Calculated properties

With r2SCAN+rVV10, we obtain for a slab model of the orthorhombic Pca21 ZrO2 (011) surface (free-standing, 8 cation layers) (top and bottom surfaces each with 3 NH replacing oxygen per 38 Å² cell, polar direction c) (remark: not checked against measurements; sensitive to the arrangement of H; the k-mesh can miss a band edge) an ionisation potential at the negatively polarised face of 4.61 eV and an electron affinity of the negative polar surface of 1.51 eV.

With DFT-r2SCAN, we obtain for w-Al0.75Sc0.25N with 6.25% O on the anion sublattice and 2.08% compensating vacancies on the cation sublattice (ε = +3% (biaxial), (0001) film, Al35Sc12N45O3 SQS supercell, collective wurtzite-to-wurtzite inversion via the layered-hexagonal geometry) (remark: not checked against measurements) a switching barrier E_b of 118.9 meV per formula unit and a relative energy of the reversed state (initial state = 0, dopants not redistributed) of 8.8 meV per formula unit.

With DD-PBE0 on HSE06 geometries, we obtain for an O–Te defect pair (OAs–TeAs) in GaAs (gallium arsenide) (charge +1, spin 1/2, about C1 symmetry, nucleus: Ga with 1 O at 1.97 Å, 2 As at 2.44 to 2.48 Å and 1 Te at 2.74 Å, 3.84 Å from the atom with the most spin) (remark: this charge is never the stable one; the isotropic part lacks core polarization) an isotropic hf interaction constant a of ⁶⁹Ga of 180 MHz and a b(⁶⁹Ga) (axial hf term, A∥ = a + 2b) of 4.09 MHz.

Calculations on the removal of one surface atom as SiF(g) on F-substituted OH/Si(111) (one OH atop each outermost Si, 0.9 OH per nm² replaced) (1.15 nm² slab cell) with RPBE//r2SCAN+rVV10 (remark: not checked against measurements; an upper bound) yield an energy required for removal at the least strongly held site found, any ligands being taken from the surface of 5.09 eV.

With RPBE//rev-vdW-DF2, we obtain for the reaction Ni(acac)* → Ni(CH3C(O)CHC(CH2)O)* + H* on Al-terminated Ni2Al3(10-11) (acac: acetylacetonate) (remark: this method puts whole depositions too far uphill) a Δ_rE for separately adsorbed species of 0.27 eV.

Calculations on the aqueous conversion of [Mo(H3SiO4)(OH)3(H2O)] (trigonal bipyramidal, triplet, ligand bound by 1 O, protonated at O ×3) to [MoO(H3SiO4)(OH)(H2O)3] (octahedral, singlet, ligand bound by 1 O, protonated at O ×3) (balanced by liquid water; ligand, in any protonation state: silicate) with LC-ωPBE-D3(BJ)/SMD//B3LYP-D4 with no outer waters (remark: not checked against measurements) yield a standard Gibbs energy change at 25 °C of 58.1 kJ/mol.

Calculations on the reaction Si2H6 → SiH3* + SiH3* (dissociative adsorption) on bare Al(111) facet (in-plane supercell area 1.10 nm²) with r2SCAN+rVV10 (remark: this method missed its lab check on barriers; a lower path may exist; other bonds change too) yield an E_a,rev of 1.17 eV.

Calculations on a Nb–S defect pair (NbHf–SO) in monoclinic hafnium oxide (net charge 0, electron spin 1/2, host O site with 3 bonds to Hf averaging 2.08 Å, symmetry close to C1) with r2SCAN on HSE06 geometries yield an integrated spin density summed over all Hf sites of 0.06 electrons, an integrated spin density summed over all Nb sites of 0.72 electrons, an integrated spin density summed over all O sites of 0.19 electrons and an integrated spin density summed over all S sites of 0.03 electrons.

Calculations on a N–N defect pair (NO–NO) in theta-alumina (spin-1/2 center with net charge +1 and nearly C_2h symmetry, on one oxygen site with 3 Al neighbors at 1.79 Å on average and another with 3 at 1.79 Å on average) with PBEsol on HSE06 geometries (remark: this charge is never the stable one) yield an integrated spin density summed over all Al sites of 0.12 electrons, an integrated spin density summed over all N sites of 0.72 electrons and an integrated spin density summed over all O sites of 0.16 electrons.

Calculations on N-covered Rh(111) at a coverage of 16.1 N atoms/nm², starting from the clean surface (0.75 nm² slab cell) with r2SCAN+rVV10 (remark: a rebuilt layer, which a real surface needn't reach; r2SCAN+rVV10's magnetism here may be an artefact) yield a no. of broken back bonds (whole cell) of 18.

Calculations on the reaction Ge-Ge + H2S → Ge-SH + H-Ge of one molecule with one Ge-Ge bond in amorphous GeSe network (single reaction site chosen for low E_TS, 2.6 Å bond, first shell of attacked Ge: 2 Se and 1 Ge, of leaving Ge: 2 Se and 2 Ge, θ at the leaving atom = 103°, 110° and 127° relative to the bond) with r2SCAN+rVV10 (remark: a learned potential made the glass; includes a lasting rearrangement of the glass) yield a ΔZPE of the pre-reaction complex (vs. free molecule + bare glass) of 0.08 eV.

With DFT-r2SCAN, we obtain for a Cl–In defect pair (ClTe–InCd) in CdTe (cadmium telluride) (charge 0, C3v symmetry, local vibrational mode: the only one, 2-fold degenerate) (remark: may lie within the host's longitudinal optical band) a harmonic wavenumber of 161 cm⁻¹, a harmonic wavenumber for a supercell of 64 lattice sites with single-k-point sampling of 161 cm⁻¹ and a harmonic frequency for ³⁷Cl substituted for ³⁵Cl on the defect Cl of 160 cm⁻¹.